Q: What does r2SCAN meta-GGA give for the neutral oxygen vacancy (VO) (site 5 of 6) in triclinic ZnBiO3 [No. 2] (40-atom host supercell)?
A: The mean outward shift of the defect site's first shell of neighbours is 0.119 Å and the largest shift of a host atom is 0.308 Å.

Q: What does HSE06 hybrid DFT give for the (110) surface of La5Ag3 [P4/mmm] (5.3 Å film)?
A: The density of states within about 0.2 eV of the Fermi level is 1.040 states/eV per atom.